First-principles data

compound, space group, system, method, remark, result
CdZn3Se3Te, Imm2, -, LDA, doubtful: it includes the strain energy of another functional's geometry, E − E(R3m ordering) 2.328 meV/atom
rhombohedral Pb₇Se₃Te₄, "R3̄m, No. 166", "29% unlike-species pairs, R3̄m ordering", MACE-MPA-0 (machine-learned potential), -, E − E(R3m ordering) 0.502 meV/atom
monoclinic Rb₃NbSe₃Te, "Cc, No. 9", -, PBEsol, -, E − E(R3m ordering) 1.870 meV/atom; hole eff. mass (directional harmonic avg.) 1.700 m₀
rhombohedral Be₃ZnTe₃S, "R3m, No. 160", "50% unlike-species pairs, Cm ordering", PBEsol, -, E − E(R3m ordering) -0.002 meV/atom
Au2InSn, Pm, Pm order with 100% unlike pairs, PET-OMat-S (machine-learned potential), -, E − E(R3m ordering) 9.272 meV/atom
Mg3HgTeSe3, Ima2, -, HSE06, -, E − E(R3m ordering) 2.909 meV/atom
orthorhombic BaSr₃O₃, "Ima2, No. 46", -, HSE06, -, E − E(R3m ordering) 3.092 meV/atom
rhombohedral Bi₃InS₆, "R3̄m, No. 166", "0% unlike-species pairs, R3̄m ordering", PBEsol+D3(BJ), doubtful: it includes the strain energy of another functional's geometry, E − E(R3m ordering) 6.337 meV/atom
Ga3AlN3P, R3m, Cm order with 50% unlike pairs, AM05, doubtful: it includes the strain energy of another functional's geometry, E − E(R3m ordering) -0.011 meV/atom
orthorhombic ordered Hg₀.₅Zn₀.₅Se, "Ima2, No. 46", -, r2SCAN, -, E − E(R3m ordering) -7.587 meV/atom
orthorhombic ordered InAs₀.₅Sb₀.₅, "Ima2, No. 46", -, r2SCAN, -, E − E(R3m ordering) -2.070 meV/atom